Simulation summary

When WZrGe (Pnma, orthorhombic) is calculated with GGA-PBEsol, the bulk modulus is 192 GPa.